Simulation summary

Compound	System	Theory	Remark	Bader partial charge of lanthanum [e]	Atomic volume of La from Bader analysis [Å3]	Local magnetic moment of La [μB]	NN distance around La [Å]
Ni-site La in amorphous Ni50Zr50	averaged over sites	r2SCAN	a learned potential made the glass	0.11	23.7	0	2.64